First-principles data

TM run on In₄SnC₂S (P-6m2, hexagonal) finished: density of states within about 0.2 eV of the Fermi level = 0.195 states/eV per atom
vdW-DF-cx run on U₂NiZnSn₂ (P-6m2, hexagonal), +2% (0001) biaxial strain finished: density of states within about 0.2 eV of the Fermi level = 1.343 states/eV per atom, spin polarisation near the Fermi level = 27.32 %, largest spin moment on one atom = 2.414 μB
HSE06 run on CoRuAl (P3m1, trigonal) finished: density of states within about 0.2 eV of the Fermi level = 0.393 states/eV per atom, spin polarisation near the Fermi level = -13.24 %, largest spin moment on one atom = 2.434 μB
LDA run on L10 TiIr, uniaxial strain ∥ [110]: +1.6%, transverse dimensions constant finished: density of states within about 0.2 eV of the Fermi level = 1.029 states/eV per atom, mean Fermi velocity = 4.103 10⁵ m/s, energy relative to the unstrained cell = 4.477 meV/atom, uniaxial stress, positive in tension = 5.859 GPa
PBEsol run on Ti₆AlGaN₂ (Amm2, orthorhombic) finished: density of states within about 0.2 eV of the Fermi level = 0.602 states/eV per atom
LDA (VWN)+SOC run on YAu₂Al (Fm-3m, cubic) finished: density of states within about 0.2 eV of the Fermi level = 0.422 states/eV per atom
r²SCAN run on Pd₈Ag (I4/mmm, tetragonal), +3.6% (001) biaxial strain finished: density of states within about 0.2 eV of the Fermi level = 1.682 states/eV per atom, energy relative to the unstrained cell = 11.82 meV/atom, mean in-plane stress, positive in tension = 2.839 GPa
LDA run on Hf₂V₃Co (R-3m, rhombohedral), at 5 GPa finished: density of states within about 0.2 eV of the Fermi level = 0.842 states/eV per atom
PBEsol run on Ge7C (Pmm2), +2% biaxial strain in the (010) plane finished: density of states within about 0.2 eV of the Fermi level = 0.086 states/eV per atom, energy relative to the unstrained cell = 8.221 meV/atom, mean in-plane stress, positive in tension = 3.339 GPa
MS0 run on MgLaCo₂Sb₂ (P-3m1, trigonal) finished: density of states within about 0.2 eV of the Fermi level = 0.671 states/eV per atom
GAM run on Al₄Co₅ (I4/mmm, tetragonal), cell parameters taken from Fe₄Co₅ finished: density of states within about 0.2 eV of the Fermi level = 0.866 states/eV per atom, largest spin moment on one atom = 1.564 μB
PBEsol run on PdAl2 (Fm-3m), -1.5% biaxial strain in the (110) plane, other dimensions held finished: density of states within about 0.2 eV of the Fermi level = 0.377 states/eV per atom, mean Fermi velocity = 10.65 10⁵ m/s, energy relative to the unstrained cell = 6.274 meV/atom, mean in-plane stress, positive in tension = -4.210 GPa
rev-vdW-DF2 run on Nb2MoSe4Te2 (P3m1), -1.5% uniaxial strain along [1-100], other dimensions held finished: density of states within about 0.2 eV of the Fermi level = 0.799 states/eV per atom, energy relative to the unstrained cell = 2.416 meV/atom, uniaxial stress, positive in tension = -1.893 GPa
rSCAN run on Al (Fm-3m, cubic) finished: density of states within about 0.2 eV of the Fermi level = 0.370 states/eV per atom, mean Fermi velocity = 14.87 10⁵ m/s
HSE06 run on RuCo2NiPtAl5 (Amm2) finished: density of states within about 0.2 eV of the Fermi level = 0.294 states/eV per atom
WC run on Cu₂Al₅ (I4/mmm, tetragonal), -0.75% (100) biaxial strain finished: density of states within about 0.2 eV of the Fermi level = 0.365 states/eV per atom